Task: estimate the HSE result for interstitial Co in 1T-HfS2 [P-3m1].
Answer: r_min(Co–S), charge state q = +2 2.50 Å and r_min(Co–S), charge state q = +1 2.51 Å